DFT results

Task: estimate the PBEsol result for germanium atoms randomly occupying silicon lattice sites in tungsten disilicide (WSi₂) [I4/mmm, no. 139] (Si-site fraction 5%, overall site fraction 3.2/100).
Answer: density of states at the Fermi level 0.095 states/(eV atom)

Task: estimate the r2SCAN-D4//ωB97X-D3(BJ) result for Rh(C₂H₄)⁻ formation from gaseous Rh(C₂H₄)(CO) by electron-induced dipolar dissociation with loss of CO⁺ (remark: not checked against measurements).
Answer: 0 K thermochemical threshold energy 15.29 eV

Task: estimate the r2SCAN+rVV10 result for an unsupported 6-cation-layer Hf₀.₅Zr₀.₅O₂ (001) slab cleaved from the monoclinic P21/c phase (alternating Hf/Zr layers, coverage of 2 HCl per 27 Å² surface cell on each side) (remark: not checked against measurements; sensitive to the arrangement of H).
Answer: average bond length d_avg in cation layer 1 counted from the side where the vacuum level is higher 2.191 Å, average bond length d_avg in cation layer 2 counted from the side where the vacuum level is higher 2.130 Å, average bond length d_avg in cation layer 3 counted from the side where the vacuum level is higher 2.132 Å, average bond length d_avg in cation layer 4 counted from the side where the vacuum level is higher 2.132 Å, average bond length d_avg in cation layer 5 counted from the side where the vacuum level is higher 2.130 Å and average bond length d_avg in cation layer 6 counted from the side where the vacuum level is higher 2.189 Å

Q: What does transition-state theory on ωB97M-V//r2SCAN+rVV10 give for the reaction [C4H7O2]* + Mo(CO)6 → [C4H7O2]Mo(CO)5* + CO at a full inhibitor layer of butanoic acid (bound by nPrCOOH + OH* → C4H7O2* + H2O; 3.4 per nm²) on amorphous SiO₂ with 4.1 OH per 100 Å² of surface (supercell area 1.45 nm², p_gas = 10 Pa) (remark: not checked against measurements; an unconfirmed saddle; one patch of a glass that a learned potential made; the separated products may be too high; the slab has a lower form; with estimated vibrations)?
A: The log10 of net reaction events per site per second at 150 °C, disregarding competing reactions is -4.5, the log10 of net reaction events per site per second at 250 °C, disregarding competing reactions is -3.6 and the log10 of net reaction events per site per second at 350 °C, disregarding competing reactions is -2.9.

Task: estimate the r2SCAN on HSE06 geometries result for a C_N center in sinoite (disilicon dinitride oxide) (charge 0, spin 1/2, about C1 symmetry, nucleus: O with 2 Si at 1.62 Å, 2.76 Å from the atom with the most spin).
Answer: ¹⁷O quadrupole coupling constant -4.90 MHz and ∫(ρ↑ − ρ↓) dV over the atom's Voronoi cell 0.023 electrons

Q: What does harmonic transition-state theory on RPBE//rev-vdW-DF2 give for the surface reaction Ta(HN(CH₃)₂)(NH₂)(ads) → Ta(NH₂)(ads) + HN(CH₃)₂(ads) on N-terminated ε-TaN(101̄1) (remark: the barrier may be too low, as DFT didn't follow the whole path)?
A: The log10 of the rate constant of the forward reaction in s⁻¹ at 200 °C is 0.4, the log10 of the rate constant of the forward reaction in s⁻¹ at 300 °C is 2.5, the log10 of the rate constant of the forward reaction in s⁻¹ at 400 °C is 4.1 and the log10 of the backward rate constant in site⁻¹ s⁻¹ at 300 °C and unit coverages is 2.7.

Q: What does r2SCAN+rVV10 give for polar orthorhombic (Pca21) Hf0.5Zr0.5O2 with Sn on 6.25% of the cation sites and uncompensated vacancies on 1.56% of the O sites (stress-free, one quasi-random Hf15Zr15Sn2O63 cell)?
A: The average AIM (Bader) charge of Sn is 2.03 e, the average AIM (Bader) charge of Hf is 2.73 e, the average AIM (Bader) charge of Zr is 2.69 e and the average AIM (Bader) charge of O is -1.35 e.

Q: What does HSE06 on r2SCAN geometries give for a Zn atom (bonded to 4 O; 2.41 Å from the defect) at an O vacancy holding two H (charge 0; as two H on metals; the missing O was bonded to 1 In, 1 Ga and 1 Zn; nearest metals Ga at 1.9 Å, Zn at 2.3 Å, In at 2.5 Å, Ga at 2.8 Å and Ga at 3.1 Å) in amorphous InGaZnO₄ (a-InGaZnO₄) (remark: such values missed their lab check; a learned potential made the glass; includes a lasting rearrangement of the glass)?
A: The ⁶⁷Zn NMR quadrupolar coupling parameter C_Q is -24.1 MHz.

Q: What does r2SCAN+rVV10//rev-vdW-DF2 give for RuO₃(ads) → RuO₂(ads) + O(ads) on the Ru(101̄1) surface (remark: the same calculation in rev-vdW-DF2 missed its lab check)?
A: The activation barrier relative to the adsorbed reactant is 0.21 eV and the apparent activation energy relative to the gas-phase reactant is -6.20 eV.

Q: What does rev-vdW-DF2//r2SCAN+rVV10 give for the reaction WF6 → WF5* + F* at a full inhibitor layer of acetylacetone (enol) (bound by Hacac + NH2* → C5H7O2* + NH3; 3.4 per nm²), less one molecule per cell, on non-crystalline Si₃N₄ with 4.3 surface NH₂ and 4.3 surface NH per square nanometer (1.16 nm² of surface per supercell) (remark: not checked against measurements; a product has no bond to the surface, and might desorb; a surface atom is drawn up, over an unknown barrier; its edge-sharing tetrahedra may be unusually reactive; one patch of a glass that a learned potential made; the slab has a lower form)?
A: The E(adsorbed products) − E(separated reactants) is -1.07 eV.

Task: estimate the r2SCAN+rVV10 result for the band of the antisymmetric stretch of H bonded to Ge and Si (one mode per cell) at the reacting site after the step Cl* + H* → HCl(g) (with both atoms from the first of two neighbouring top atoms that aren't dimerised (SiH-Cl and GeH-H); each site atom also has an outer H) on Si(001)-2×1 with all other surface sites capped by H (computational cell 2.4 nm² in area) (remark: the product may have lower forms).
Answer: wave number (harmonic) 1487 cm⁻¹ and harmonic wavenumber after deuteration (H → D) 1053 cm⁻¹

Q: What does transition-state theory on ωB97M-V//PBE0-D3(BJ) give for the gas-phase reaction SnEt4 + H2O → SnEt3(OH) + C2H6 (remark: not checked against measurements; the barrier from the reactants' complex may be much higher)?
A: The log10 of the effective first-order rate constant in s⁻¹ for 100 Pa of coreactant at 200 °C is -13.0, the log10 of the effective first-order rate constant in s⁻¹ for 100 Pa of coreactant at 300 °C is -10.3 and the log10 of the effective first-order rate constant in s⁻¹ for 100 Pa of coreactant at 400 °C is -8.3.

Task: estimate the DD-r2SCAN result for a Bi_In center in bixbyite indium(III) oxide (most favourable atomic arrangement for each defect charge) (remark: the supercell may bias an open shell's anisotropy; not checked against measurements).
Answer: lowest principal value of the force dipole tensor at defect charge q = +1, Fermi level at the top of the valence band (positive when it dilates the crystal) 6.5 eV, intermediate principal value of the elastic dipole tensor (positive = expansive) for charge state +1, Fermi level at the VBM 7.1 eV and most positive principal value of the elastic dipole tensor for charge state +1, Fermi level pinned at the VBM (positive for an expansive defect) 7.4 eV

Task: estimate the transition-state theory on rev-vdW-DF2//r2SCAN+rVV10 result for (2,4-dimethylpentadienyl)(ethylcyclopentadienyl)ruthenium adsorbed on a full inhibitor layer of bis(dimethylamino)dimethylsilane (bound by SiMe2(NMe2)2 → SiC4H12N* + C2H6N*; 1.1 per nm²), less one molecule per cell, on TiN (100), bare (supercell area 1.78 nm², p_gas = 10 Pa) (remark: not checked against measurements; its electronic state is in doubt; with estimated vibrations).
Answer: lg θeq for molecular adsorption at 250 °C, with no reactions considered -6.3

Task: estimate the rev-vdW-DF2 result for I substituting for one Cu atom in the first layer of the Cu(100) surface (I shifts off the site during geometry optimization) (remark: this method missed its lab check on pure metals; metastable, as the impurity lies lower away from the site).
Answer: incorporation energy of I in place of Cu (I supplied by gaseous HI minus ½ H₂, displaced atom going to crystalline Cu) -1.43 eV and impurity segregation energy, E(this site) − E(same site type 5.4 Å deep) -3.65 eV

Task: estimate the PBEsol on r2SCAN+rVV10 geometries result for an unsupported 8-cation-layer ZrO₂ (110) slab cleaved from the monoclinic P21/c phase (H₂O adsorbed on both faces, 1 per 39 Å² on each) (remark: the same calculation in r2SCAN+rVV10 missed its lab check).
Answer: γ_surf (mean of both faces, relative to the crystal and free H2O at 0 K) 0.66 J/m^2 and energy of adsorption on the initially bare film, per H₂O (negative when energetically favoured) -1.726 eV